tetragonal Zn2SiSe4(112) slab [I-4]
functional: r²SCAN+rVV10
surface energy: 0.68 J/m2

cubic Ti3Si(111) slab [Pm-3m]
functional: r2SCAN
surface energy: 1.91 J/m2

Tb2Ir3Si [P63/mmc], (0001) surface
functional: r2SCAN
surface energy: 1.74 J/m2

trigonal Cs2O(10-13) slab [P-3m1]
functional: r²SCAN+rVV10
surface energy: 0.21 J/m2

Pt3Ga2GeSi3 [Pcca], (010) surface
functional: r2SCAN
surface energy: 0.95 J/m2

tetragonal Sc2CO(101) slab [I4_1/amd]
functional: r2SCAN
surface energy: 1.65 J/m2

trigonal Bi3SBr7(0001) slab [P3m1]
functional: r²SCAN+D4
surface energy: 0.08 J/m2

trigonal Ni26RuPt50Zn(0001) slab [P3]
functional: r2SCAN
surface energy: 1.14 J/m2

orthorhombic GeAs2O5(001) slab [Pbcn]
functional: r2SCAN
surface energy: 0.11 J/m2

tetragonal Zr3P(310) slab [P4_2/n]
functional: r2SCAN
surface energy: 1.88 J/m2

Ag2In2SiS6 [Cc], (010) surface
functional: r²SCAN+rVV10
surface energy: 0.70 J/m2

trigonal AsS3(11-20) slab [P321]
functional: r²SCAN+rVV10
surface energy: 0.12 J/m2

Mo3NiB3 [Cmcm], (001) surface, no spin
functional: r2SCAN
surface energy: 3.35 J/m2

Dy2NiSn6 [Cmmm], (130) surface, no spin
functional: r2SCAN
surface energy: 0.86 J/m2

cubic HgIr2Se4(110) slab [Fd-3m]
functional: r2SCAN
remark: may be polar
surface energy: 0.88 J/m2

Ti16Ru15Sb [Fm-3m], (311) surface
functional: r2SCAN
surface energy: 2.72 J/m2

hexagonal LiGaSn(10-11) slab [P6_3mc]
functional: r2SCAN
surface energy: 0.71 J/m2

Sc7Hf12TiMo4N24 [P1], (10-1) surface
functional: r2SCAN
surface energy: 2.15 J/m2

trigonal CaBe2Sb2(01-11) slab [P-3m1]
functional: r²SCAN+rVV10
surface energy: 0.50 J/m2

tetragonal Sn2Nb2O7(100) slab [I-42d]
functional: r2SCAN
remark: perhaps lowered by a distortion
surface energy: 0.44 J/m2

TiTaFe4Al2 [P4/mmm], (101) surface
functional: r2SCAN
surface energy: 2.56 J/m2

TiS3 [P21/m], (101) surface
functional: r²SCAN+rVV10
surface energy: 0.33 J/m2

hexagonal Zr2VAl3(11-22) slab [P6_3/mmc]
functional: r2SCAN
surface energy: 1.88 J/m2

rhombohedral LiBiO3(0001) slab [R-3]
functional: r2SCAN
surface energy: 0.22 J/m2

La3GaO [Pm-3m], (100) surface
functional: r2SCAN
surface energy: 0.85 J/m2

trigonal Be4ScTe6(01-13) slab [P-3m1]
functional: r2SCAN
surface energy: 0.26 J/m2

tetragonal Ba2AgGaO4(110) slab [P4/mmm]
functional: r2SCAN
surface energy: 0.80 J/m2

monoclinic PtIn(10-1) slab [C2/m]
functional: r2SCAN
surface energy: 1.19 J/m2

Cd4ZnBe3S8 [Pc], (021) surface
functional: r²SCAN+rVV10
surface energy: 0.61 J/m2

tetragonal Ag3Hg2Zn2(101) slab [I4/mmm]
functional: r2SCAN
surface energy: 0.76 J/m2

monoclinic BaSr3Ge2(10-1) slab [P2_1/m]
functional: r2SCAN
surface energy: 0.60 J/m2

triclinic SrLa3Cr2Ru2O12(100) slab [P1]
functional: r2SCAN
surface energy: 1.48 J/m2